Simulation summary

| Crystal | System | Functional | Remark | Result |
|---|---|---|---|---|
| α-cristobalite SiO2(101) with 4.9 single silanols per nm² | reaction O-SiMe3* + Zr(NMe2)4 → O-Zr(NMe2)3* + SiMe3(NMe2) (inhibitor's displacement; following O-H* + SiMe3(NMe2) → O-SiMe3* + HNMe2; the grafted Si is bonded to one O of the surface), 1.63 nm² cell | rev-vdW-DF2//r2SCAN+rVV10 | not checked against measurements | adsorption energy before reaction (negative if bound) -0.89 eV; reaction energy (from the separated reactants to the separated products, at the best site found) -0.78 eV |
| hydroxylated α-Al₂O₃(0001) surface with 15.3 nm⁻² of bridging OH | reaction O-GaMe2* + H2O → O-GaMe(OH)* + CH4 (co-reactant's ligand exchange; following O-H* + GaMe3 → O-GaMe2* + CH4; the grafted Ga is bonded to one O and one OH of the surface), 1.37 nm² cell | r2SCAN+rVV10 | not checked against measurements; includes a rearrangement of the surface | adsorption energy before reaction (negative if bound) -0.78 eV |
| Si(100)-(2×1), with one H on each dimer atom | reaction Si-H* + BCl3 → Si-Cl* + BHCl2 (ligand's swap with surface hydrogen), 1.18 nm² cell | HSE06-D3(BJ)//r2SCAN+rVV10 | not checked against measurements | adsorption energy before reaction (negative if bound) -0.37 eV; reaction energy (from the separated reactants to the separated products) -0.26 eV; reaction energy (from the separated reactants to the adsorbed products, before desorption) -0.44 eV; desorption energy of the gaseous product 0.18 eV |
| NH₂/NH-terminated β-Si₃N₄(0001) (6.0 NH₂/nm², 6.0 NH/nm²) | etch step (*N)2(*NH)SiCl + HF(g) → (*N)2SiClF···*NH2 (HF adding across the Si-N back bond (to *NH)), 1.50 nm² cell | r2SCAN+rVV10 | not checked against measurements | adsorption energy before reaction (negative if bound) -0.82 eV |
| bare Ge(100), with buckled dimers (p(2×2)) | reaction H2S → SH* + H* (dissociative adsorption), 1.28 nm² cell | HSE06-D3(BJ)//r2SCAN+rVV10 | not checked against measurements | adsorption energy before reaction (negative if bound) -0.84 eV; reaction energy (from the separated reactants to the product) -1.52 eV; reaction energy (from the separated reactants to the product, at the best site found) -1.74 eV |